First-principles data

We ran r²SCAN on a Zn atom (bonded to 4 O; 2.90 Å from the defect) at interstitial H (charge +1; as a hydroxyl; nearest metals Zn at 2.3 Å, Zn at 2.5 Å, Ga at 2.6 Å, Zn at 2.8 Å and Zn at 2.9 Å) in Ga-Zn-O in the amorphous phase (Ga:Zn at. ratio 1:2) (remark: not checked against measurements; a learned potential made the glass; without the cell's charged background, about 0.2 eV higher per unit of positive charge; with the core hole its sign may differ) and found that its initial-state Zn 1s core-level binding energy shift relative to the Zn average in the defect-free film is 0.37 eV and its defect-induced initial-state shift in the Zn 1s binding energy of the same atom is 0.27 eV.
We ran r²SCAN on a Zn atom (bonded to 4 O; 3.56 Å from the defect) at an O vacancy (charge 0; the missing O was bonded to 2 Ga and 1 Zn; nearest metals Ga at 1.2 Å, Ga at 1.5 Å, Zn at 2.7 Å, Ga at 3.5 Å and Zn at 3.6 Å) in Ga-Zn-O in the amorphous phase (Ga:Zn at. ratio 2:1) (remark: not checked against measurements; a learned potential made the glass; includes a lasting rearrangement of the glass; with the core hole its sign may differ) and found that its initial-state Zn 1s core-level binding energy shift relative to the Zn average in the defect-free film is -0.10 eV and its defect-induced initial-state shift in the Zn 1s binding energy of the same atom is 0.28 eV.
When a Zn atom (bonded to 4 O; 2.63 Å from the defect) at interstitial H (charge +1; as a hydroxyl; nearest metals Zn at 2.3 Å, Zn at 2.4 Å, Zn at 2.6 Å, Zn at 2.6 Å and Zn at 2.6 Å) in In-Zn-O in the amorphous phase (In:Zn at. ratio 1:2) is calculated with r²SCAN (remark: not checked against measurements; a learned potential made the glass; without the cell's charged background, about 0.2 eV higher per unit of positive charge; with the core hole its sign may differ), the initial-state Zn 1s core-level binding energy shift relative to the Zn average in the defect-free film is 0.27 eV and the defect-induced initial-state shift in the Zn 1s binding energy of the same atom is 0.35 eV.
We ran r²SCAN on a Zn atom (bonded to 4 O; 3.72 Å from the defect) at an O vacancy (charge 0; the missing O was bonded to 2 In and 2 Zn; nearest metals In at 1.5 Å, Zn at 1.8 Å, Zn at 2.2 Å, Ga at 3.0 Å and In at 3.1 Å) in amorphous InGaZnO_x (In/Ga/Zn molar ratio 1/1/4) (remark: not checked against measurements; a learned potential made the glass; with the core hole its sign may differ) and found that its initial-state Zn 1s core-level binding energy shift relative to the Zn average in the defect-free film is -0.10 eV and its defect-induced initial-state shift in the Zn 1s binding energy of the same atom is -0.04 eV.
We ran r²SCAN on a Zn atom (bonded to 4 O; 3.07 Å from the defect) at an O vacancy holding one H (charge -1; as H on metal; the missing O was bonded to 4 Zn; nearest metals Zn at 1.6 Å, Zn at 1.8 Å, Zn at 2.1 Å, Zn at 2.3 Å and Zn at 3.1 Å) in Ga-Zn-O in the amorphous phase (Ga:Zn at. ratio 1:5) (remark: not checked against measurements; a learned potential made the glass; it may ionize in a larger cell; metals trap two of the electrons, and in HSE06 such forms are almost never as stable as charge +1; without the cell's charged background, about 0.2 eV higher per unit of positive charge; with the core hole its sign may differ) and found that its initial-state Zn 1s core-level binding energy shift relative to the Zn average in the defect-free film is 0.25 eV and its defect-induced initial-state shift in the Zn 1s binding energy of the same atom is -0.03 eV.
When a Zn atom (bonded to 4 O; 3.41 Å from the defect) at an O vacancy (charge +2; the missing O was bonded to 2 In and 2 Zn; nearest metals Zn at 2.0 Å, In at 2.4 Å, Zn at 2.6 Å, In at 2.9 Å and Zn at 3.3 Å) in amorphous In-Zn oxide (In:Zn = 1:5) is calculated with r²SCAN (remark: not checked against measurements; a learned potential made the glass; without the cell's charged background, about 0.2 eV higher per unit of positive charge; with the core hole its sign may differ), the initial-state Zn 1s core-level binding energy shift relative to the Zn average in the defect-free film is -0.01 eV and the defect-induced initial-state shift in the Zn 1s binding energy of the same atom is 0.10 eV.
When a Zn atom (bonded to 5 O; 3.46 Å from the defect) at an O vacancy (charge +2; the missing O was bonded to 2 In and 1 Zn; nearest metals In at 2.3 Å, In at 2.5 Å, Zn at 2.8 Å, Ga at 2.9 Å and Ga at 3.0 Å) in amorphous In-Ga-Zn oxide (In:Ga:Zn = 2:1:3) is calculated with r²SCAN (remark: not checked against measurements; a learned potential made the glass; without the cell's charged background, about 0.2 eV higher per unit of positive charge; with the core hole its sign may differ), the initial-state Zn 1s core-level binding energy shift relative to the Zn average in the defect-free film is -0.31 eV and the defect-induced initial-state shift in the Zn 1s binding energy of the same atom is -0.03 eV.